Formula & Symmetry & Case & Functional & Remark & Result & measured \\
\hline
AlInSi2S6 & P312 & - & rev-vdW-DF2 & - & elastic tensor component C$_{13}$ 8.04 GPa; elastic tensor component C$_{33}$ 35.27 GPa; elastic tensor component C$_{44}$ 6.21 GPa; ν$_H$ 0.268 & - \\
CaGaIrO$_6$Sr & Cm & -2% [001] uniaxial strain & r2SCAN & - & total magnetic moment per atom 0.20 μ_B/atom & - \\
Ti2HfC & P63/mmc & - & PBEsol & - & lowest q = 0 optical phonon frequency ν$_{opt}$ (minus sign if imaginary) 28.26 1/cm & - \\
AgAl$_3$CuY$_3$Zn & P$\bar{6}$ & - & r2SCAN-L & - & DOS near E$_F$ (about ±0.2 eV) 0.518 states/eV per atom & - \\
ordered ScTe$_{0.5}$Se$_{0.5}$ & P4/mmm & - & PET-OMAD-S (machine-learned potential) & without LO-TO splitting & highest optical phonon frequency at Γ 271 1/cm & - \\
Cl$_6$HfKRb & I$\bar{4}$ & - & r2SCAN & - & density 3.282 g/cm^3; average nearest-neighbor distance ⟨d$_{NN}$⟩ 2.653 Å; unit-cell edge length a 7.095 Å; c 10.37 Å; mean Hf-site bond distance (CN = 6) 2.454 Å & - \\
GeIr$_4$La$_2$Pb$_3$ & P$\bar{4}$m2 & - & PBEsol & - & E$_f$ -0.24 eV per atom & - \\
B$_4$VW & Pmmm & +1% [100] uniaxial strain & r2SCAN+SOC & - & calculated band gap E$_g$ 0.00 eV & - \\
C$_{50}$H$_{48}$N$_6$Se$_2$ & P$\bar{1}$ & - & rVV10 & doubtful & reciprocal of the direction-averaged inverse hole effective mass 2.494 m₀ & - \\
Sr2YFe3O9 & P-3m1 & - & PBEsol & - & total magnetic moment per atom 0.63 μ_B/atom & - \\
CdHfMg$_2$ & P4/mmm & - & HSE06 & - & V/N 21.1 Å^3/atom & - \\
HgPb$_5$SSe$_5$ & R3 & - & HSE06 & - & calculated band gap E$_g$ 1.07 eV & - \\
Kr (krypton) & Fm$\bar{3}$m & - & SCAN+rVV10 & - & calculated E$_g$ (direct) 7.979 eV & Kr (solid, Fm-3m): band gap 11.6 eV (single crystal) \\
Ag2AuIn4 & C2/m & - & r2SCAN & - & lowest q = 0 optical phonon frequency ν$_{opt}$ (minus sign if imaginary) 44.17 1/cm & - \\
ordered PbHgS$_{1.5}$Te$_{0.5}$ & Amm2 & - & PET-MAD-S 1.6 (machine-learned potential) & - & V/N 31.0 Å^3/atom & - \\
Hg$_3$STe$_2$ & C2 & C2-type order, 38% pairs of dissimilar atoms & r2SCANh & - & calculated band gap E$_g$ 1.62 eV & - \\
CH$_7$N$_7$O$_4$ & Pc & P = 4 GPa & HSE06+D3(BJ) & - & calculated E$_g$ (direct) 3.501 eV & - \\
ordered Hf$_{0.5}$Zr$_{0.5}$O$_3$ & Pm & - & r2SCAN+D3(BJ) & - & median optical excitation energy 9.559 eV & - \\
Cu$_5$NiPt$_4$ & P4/mmm & - & PET-OMat-S (machine-learned potential) & - & lowest q = 0 optical phonon frequency ν$_{opt}$ (minus sign if imaginary) 43.55 1/cm & - \\
C7H5NO5 & P-1 & -1.5% biaxial strain in the (001) plane & HSE06+D3 & - & calculated E$_g$ (direct) 3.580 eV & - \\
Al$_2$FeIr$_2$MnNb$_2$ & P$\bar{4}$m2 & (001) biaxial strain, ε = +1.5% & PBEsol+SOC & - & DOS near E$_F$ (about ±0.2 eV) 0.298 states/eV per atom; maximum site-projected spin moment 1.220 μ_B; highest atom-resolved orbital moment m$_L$ in absolute value 0.013 μ_B & - \\
In$_3$PdRh$_2$Y$_3$ & P$\bar{6}$2m & - & PET-OMAD-S (machine-learned potential) & without LO-TO splitting & highest optical phonon frequency at Γ 179 1/cm & - \\
Zr2CN & C2/m & - & r2SCAN & - & V/N 12.6 Å^3/atom & - \\
Ba$_2$LaO$_6$Ta & Pmm2 & - & AM05 & - & calculated band gap E$_g$ 3.08 eV & - \\